Simulation summary

With r²SCAN, we obtain for CsZnInF₆ [P312, #149] (remark: without LO-TO splitting) a highest zone-center phonon frequency of 481 cm-1.

Calculations on Mg₂HfIn [P4/mmm, #123] with HSE06 yield a bulk modulus of 72 GPa.